Simulation summary

Compound & Space group & System & Theory & Remark & Surface formation energy [J/m²] \\
\hline
orthorhombic Mg3RhGa2 & #71 & (010) face, 8.8-Å-thick slab & PET-MAD-S 1.6 (machine-learned potential) & - & 1.06 \\
Ta2NbRu & Fm-3m & (110) surface, 9.0 Å film & HISS+SOC & doubtful: it includes the strain energy of another functional's geometry & 2.89 \\
tetragonal TiVGe & #139 & (001) face, 6.9-Å-thick slab & r2SCAN meta-GGA & - & 1.66 \\
monoclinic IrNi3B2 & #12 & (110) face, 10.1-Å-thick slab & r2SCAN+rVV10 & - & 2.83 \\
monoclinic MgCd2Te3 & #9 & (010) face, 13.7-Å-thick slab & PET-MAD-S 1.6 (machine-learned potential) & - & 0.34 \\
hexagonal CoMoP2 & #194 & (11-20) face, 8.2-Å-thick slab & DFT (PBEsol) & - & 2.56 \\
monoclinic MgY2F8 & #12 & (110) face, 11.0-Å-thick slab & r2SCAN meta-GGA & - & 1.14 \\
Ga3Bi & P63/mmc & (10-10) surface, 17.1 Å film & OFR2 & doubtful: it includes the strain energy of another functional's geometry & 0.33 \\
In3BiSe & P21/m & (100) surface, 13.0 Å film & r2SCAN meta-GGA & - & 0.45 \\
tetragonal SrAg2Zn2 & #129 & (100) face, 8.9-Å-thick slab & PET-OMat-S (machine-learned potential) & - & 0.61 \\
orthorhombic TiPdSi & #62 & (001) face, 14.7-Å-thick slab & r2SCAN meta-GGA & - & 2.37 \\
monoclinic Au2Ag8In & #12 & (100) face, 14.2-Å-thick slab & HSE06 hybrid DFT & doubtful: it includes the strain energy of another functional's geometry & 0.99 \\
tetragonal CoNi5 & #123 & (101) face, 9.5-Å-thick slab & EAM (force field) & - & 2.08 \\
hexagonal BaMgAu & #189 & (10-10) face, 14.0-Å-thick slab & HSE06 hybrid DFT & doubtful: it includes the strain energy of another functional's geometry & 0.56 \\
Mg6RhAg & I4/mmm & (100) surface, 11.4 Å film & optB86b-vdW & doubtful: it includes the strain energy of another functional's geometry & 1.04 \\
orthorhombic InAu3Sn & #59 & (100) face, 7.4-Å-thick slab & DFT (PBEsol) & - & 0.73 \\
tetragonal MoCo2Al & #123 & (110) face, 9.5-Å-thick slab & r2SCAN meta-GGA & - & 2.90 \\
In2ZrF6 & C2/m & (010) surface, 3.9 Å film & DFT (PBEsol) & - & 0.16 \\
monoclinic Y6CSe3S2 & #12 & (100) face, 9.5-Å-thick slab & PET-MAD-S 1.6 (machine-learned potential) & - & 1.27 \\
tetragonal BaLa4 & #139 & (101) face, 7.3-Å-thick slab & PET-OMat-S (machine-learned potential) & - & 0.56 \\
tetragonal MoPt & #123 & (101) face, 9.0-Å-thick slab & r2SCAN meta-GGA & - & 2.26 \\
Ca2MgNi2 & Immm & (100) surface, 10.3 Å film & vdW-DF-cx & doubtful: it includes the strain energy of another functional's geometry & 1.09 \\
orthorhombic ordered Cd0.5Hg0.5S & #26 & (010) face, 21.5-Å-thick slab & HSE06 hybrid DFT & - & 0.20 \\
tetragonal Ta4Ir5Zn & #123 & (101) face, 11.4-Å-thick slab & vdW-DF & doubtful: it includes the strain energy of another functional's geometry & 2.71 \\